First-principles data

| crystal | case | functional | fraction of the mode's kinetic energy localized on the defect's Be atom | KE(N)/KE(mode) for N at 1.68 Å from defect Be (higher ratio of 2 such atoms) | squared amplitude of the normalised mass-weighted eigenvector on one N atom at a distance of 1.73 Å from the defect Be | mode KE fraction on one nearby Ga | fraction of the mode's kinetic energy on a P atom 2.14 Å from the defect's Be atom | proportion of the vibrational mode's kinetic energy carried by an N neighbour 1.68 Å away from the Be of the defect (lesser share of 2 such neighbours) |
|---|---|---|---|---|---|---|---|---|
| wurtzite GaN | complex of Ga-site Be and N-site P (BeGa–PN), charge +1, C1 symmetry, local vibrational mode: the 6th highest of 8, in a phonon gap | r2SCAN | 0.33 | 0.21 | 0.16 | 0.06 | 0.05 | 0.02 |